Computed values

| Compound | Space group | System | Method | Remark | Result |
|---|---|---|---|---|---|
| Pt2Cu2Al | I4/mmm | on the lattice of Co2Cu2Al | PBE | - | density of states within about 0.2 eV of the Fermi level 0.238 states/eV per atom |
| HfS2 | - | two-dimensional crystal | PBE | - | mean in-plane Young's modulus of the sheet 77.61 N/m |
| Ti2SnPb3O9 | P4mm, No. 99 | - | PBEsol | - | calculated smallest direct gap 2.059 eV |
| In3Sb2As | P3m1, No. 156 | - | B3LYP | doubtful: the run may have ended in a false, metastable or unconverged electronic or spin state | calculated smallest direct gap 0.534 eV |
| SrBa3Si8 | Cmmm, No. 65 | - | SevenNet-l3i5 (machine-learned potential) | - | formation energy -0.34 eV/atom |
| V3TaN4 | Pmm2, No. 25 | - | SevenNet-0 (machine-learned potential) | without LO-TO splitting | highest zone-center phonon frequency 557 cm-1 |
| Ge3Si3C2 | P3m1 | - | MS2 | - | calculated band gap 0.00 eV |
| CdMnB4H16 | Cmm2, No. 35 | constrained to the MgCdB4H16 lattice | HSE06 | - | largest spin moment on one atom 3.979 μB |